Simulation summary

## In2Al2PAs3 (R3m), +2.25% shear strain between [1-100] and [11-20]
GFN1-xTB (tight binding) results
remark: without LO-TO splitting
ω_max(Γ): 364 1/cm

## SiGe3O8 (P-4)
DFT (LDA) results
lowest ω_opt(Γ) (< 0 if imaginary): 43.62 1/cm